compound; symmetry; case; method; remark; result
the Σ31 (651)[-111] symmetric tilt grain boundary in fcc Al; -; -; DFT-PBEsol; the same calculation in r2SCAN missed its lab check; grain boundary energy 0.449 J/m²
4H-carborundum; -; F at an interstitial site neighboring O at an interstitial site, 4H phase, q = +1, C lattice site with 4 C–Si distances of 1.88–1.90 Å; DFT-r2SCAN; -; "net Bader charge of one carbon atom located 1.0 Å from the centre of the defect -0.26 e; net Bader charge of one silicon atom located 1.6 Å from the centre of the defect 2.82 e; Si Bader charge averaged over 2 atoms located 2.4 Å from the center of the defect 2.75 e; C Bader charge averaged over 2 atoms located 2.5 Å from the center of the defect -2.69 e; net Bader charge of one silicon atom located 2.7 Å from the centre of the defect 2.83 e; C Bader charge averaged over 3 atoms located 3.0 Å from the center of the defect -2.70 e"
amorphous InGaZnO4 cooled from the melt at 270 K/ps; -; O atom (neighbours Zn at 1.91 Å (which has 4 O), Zn at 1.92 Å (5 O), In at 2.03 Å (5 O)), quenched sample no. 3, free of defects, convolved with a 1 eV broadening function, energies calibrated on the observed peak of ZnO; r²SCAN with half a core hole; "not checked against measurements; a learned potential made the glass"; "O K-edge XAS peak cross-section (1st of 4 peaks) 0.87 Mb; σ_peak (O K-edge, 2nd of 4 peaks) 0.94 Mb; O K-edge XAS peak height (absolute cross section, 3rd of 4 peaks) 0.75 Mb; O K-edge absorption cross section at the 4th of 4 peaks 0.68 Mb"
Al–acac bond scission (Al(acac)(CH3)* → Al(CH3)* + acac*) over Al/Sc-terminated Al3Sc(111); -; acac: acetylacetonate; harmonic transition-state theory on rev-vdW-DF2; "this method missed its lab check on barriers; DFT didn't follow the whole path"; "log₁₀ of the forward rate constant kf (s⁻¹) at 200 °C 7.5; log₁₀ of the forward rate constant kf (s⁻¹) at 300 °C 8.3; log₁₀ of the forward rate constant kf (s⁻¹) at 400 °C 9.0; log10 of the reverse rate constant in s⁻¹ at 300 °C, per site at unit coverages 8.2"
amorphous In-Zn oxide (In:Zn = 1:3); -; "Zn atom (bonded to 4 O; 2.81 Å from the defect) at an O vacancy holding two H (charge +2; as one H on metal and a hydroxyl; the missing O was bonded to 2 In and 2 Zn; nearest metals Zn at 1.8 Å, Zn at 2.3 Å, In at 2.5 Å, In at 2.6 Å and Zn at 2.8 Å)"; HSE06 on r²SCAN geometries; "such values missed their lab check; a learned potential made the glass"; C_Q (e²qQ/h) of ⁶⁷Zn 19.9 MHz
dissociation of adsorbed OH into H* and O* on Ru(10-15) at an O precoverage of 8.9 nm⁻²; -; slab cell with a surface area of 1.35 nm²; optB88-vdW//rev-vdW-DF2; "the same calculation in rev-vdW-DF2 missed its lab check on clean surfaces' barriers; the layer rearranges into a higher form than its reference, and a lower one may exist; the barrier may be too high, as the path starts above the reactants' lowest state; the search may have missed a lower arrangement of the layer"; "Ea from the adsorbed reactant 1.33 eV; activation barrier for the back reaction starting from separately adsorbed products 0.55 eV"
tricarbonyl(1,3-cyclohexadiene)ruthenium adsorbed on amorphous HfO2 with 6.7 OH per nm²; -; coverage 0.84 per nm², intact; r²SCAN+rVV10; one small patch, and a learned potential made the glass; "net QTAIM charge of the adsorbate -0.03 e; change in vacuum level on adsorption 0.43 eV"
gaseous SiMe2Cl2; -; name: dichlorodimethylsilane; PBE0-D3(BJ)//ωB97X-D3(BJ); "this method's mean absolute error is over its lab check's limit; the ion is at best metastable"; AEA -0.06 eV
W(CH3C(CH2)(CH3)N)((CH3)3CN)(N(CH3)2)2 adsorbed on W(110); -; -; RPBE//rev-vdW-DF2; the same calculation in rev-vdW-DF2 missed its lab check; energy of formation from W(s), CH4(g), NH3(g) and H2(g) 12.07 eV
Al-doped wurtzite Ga0.75Sc0.25N with Al on 33.3% of cation sites; -; cell and ions relaxed to zero stress, single Ga20Al16Sc12N48 SQS cell; DFT-PBEsol; the same calculation in r2SCAN+rVV10 missed its lab check; "high-frequency dielectric constant perpendicular to the c axis 5.71; high-frequency dielectric constant parallel to the c axis 5.94"
orthorhombic nickel monosilicide; Pnma; random distribution of interstitial carbon, 3.1 for every 100 lattice sites, starting position chosen with an ML potential; r²SCAN on PBEsol geometries; "the interstitials may not be on their most stable site; many defects may have changed form on relaxing"; DOS at EF 0.28 states/(eV atom)
pristine α-Al2O3(0001); -; "C atom (bonded to H, N and C; C-N 1.35 Å, C-C 1.40 Å) of intact adsorbed pyrrole, surface coverage 0.73 nm⁻²"; r²SCAN ΔSCF on r²SCAN+rVV10 geometries; not checked against measurements; "core-level C 1s binding-energy shift (relative to C bonded to H, N and C in gaseous pyrrole) 0.22 eV; initial-state part of the C 1s shift (relative to C bonded to H, N and C in gaseous pyrrole) 1.29 eV; final-state (screening) part of the C 1s shift (relative to C bonded to H, N and C in gaseous pyrrole) -1.07 eV"
Al-terminated Al3Ti(110) slab with adsorbed cyclo[CCHCHCHCHCH]; -; -; r²SCAN+rVV10//rev-vdW-DF2; the same calculation in rev-vdW-DF2 missed its lab check; ΔEf [CH4(g)/H2(g) reference] 7.37 eV
aqueous cleavage of the Si-Sb bond of SiH2(OH)-SbH2 (a cluster model of antimony-doped silicon) by HF; -; associative attack at 1 molar etchant, with 3 more water molecules included explicitly; r²SCAN-D4/SMD//B3LYP-D4; "this method missed its lab check; the change with temperature is unreliable"; log10 k (Eyring, per bond, k in s⁻¹, 80 °C, 1 M etchant) 4.1
monoclinic Bi2Ir; P2_1/c; relaxed using the r2SCAN functional, b the shortest axis and c the longest; LAK; "without dispersion, so weakly bound layers or chains may lie too far apart; its Fermi surface is small, so slight doping could change this greatly"; mean Fermi velocity vF 4.03 ×10⁵ m/s
the aqueous oxidation of the In-Sb bond of InCl2(H2O)-SbH2 (a cluster model of InSb) by Br2; -; 3 further explicit waters, etchant at 1 mol/L, one-step oxidation; r²SCAN-D4/SMD//B3LYP-D4; "this method missed its lab check; rough, as its top isn't a saddle; B3LYP-D4 and ωB97M-V disagree, so the saddle may be misplaced; the metal has fewer neighbors than in many solids, so may react far more easily than its film; the metal may hold too few waters; ωB97M-V's barriers on metals are below measured ones"; "effective activation Gibbs energy at 25 °C (maximum rise above the lowest preceding minimum, reactants included) 13.2 kJ/mol; log10 k (Eyring, per bond, k in s⁻¹, 25 °C, 1 M etchant) 10.5"
alpha-quartz silicon(IV) oxide; P3_221; Hg-on-Si substitution, overall spin moment 1 μB when the defect charge is -1, 0 μB when it is -2, metastable arrangement when it is -1; DD-r²SCAN; such barriers missed their lab check, and real ones can be far lower; Marcus barrier for electron capture in charge state -1 2.07 eV
PSG with a 1:8 P:Si atomic ratio (modeled as Si32P4O74); -; reaction Si-O + HF → Si-F + H-O of one molecule with one Si-O bond, single reaction site picked for a low TS: breaking bond 1.62 Å, first shell of attacked Si 4 O, first shell of leaving O 2 Si, angle at leaving atom 132°; rev-vdW-DF2 on r²SCAN+rVV10 geometries; "the same calculation in r2SCAN+rVV10 missed its lab check on reaction energies; the glass is a bond-switching model"; ΔE_rxn (vs. free molecule + empty glass, negative = favourable) -0.45 eV
V_O defect in amorphous In-Ga-Zn oxide, In/Ga/Zn = 2/1/2; -; averaged across samples; DFT-HSE06; "a learned potential made the glass; not checked against measurements"; percolation barrier for migration, referenced to the deepest site, charge +2 1.42 eV
CH3NH2 adsorbed on Si-terminated C49-TiSi2(021) (axes a < c < b); -; -; detailed balance with unit sticking on RPBE//rev-vdW-DF2; the same calculation in rev-vdW-DF2 missed its lab check on binding energies; "log10 of the rate constant for desorption in s⁻¹ at 200 °C 11.8; log10 of the rate constant for desorption in s⁻¹ at 300 °C 12.5; log10 of the rate constant for desorption in s⁻¹ at 400 °C 13.0"
SiCl3N(CH3)2(ads) → N(CH3)2(ads) + SiCl3(ads) on NiSi2(111) with Si termination; -; -; RPBE//rev-vdW-DF2; not checked against measurements; surface reaction energy ΔE, each adsorbate in its own cell -0.57 eV
free-standing (111) slab of monoclinic (P21/c) ZrO2 with 3 cation layers; -; clean slab; r²SCAN+rVV10; not checked against measurements; "specific surface energy (mean of both faces) 1.54 J/m²; E_rel (reference: bulk monoclinic P21/c) 791.5 meV per cation; magnitude of the vacuum-level offset between the two faces 0.00 eV"
CoH + H⁺ + 2e⁻ channel in the electron ionization of gas-phase CoH2; -; -; ωB97M-V//ωB97X-D3(BJ); not checked against measurements; minimum energy thermochemically required for the reaction at 0 K 15.80 eV
bare Ir(111) surface; -; "C atom (in C6H14NSi; bonded to 3 H and C; one of 4 alike) of reacted SiH3(NiPr2) (split into C6H14NSi (on Ir) and 3 × H (on Ir)), surface coverage 0.98 nm⁻²"; r²SCAN on r²SCAN+rVV10 geometries; other products may be lower; "atoms-in-molecules (AIM) charge on C in the ground state -0.04 e; highest minus lowest initial-state C 1s core-level shift (CLS) among like atoms 0.16 eV"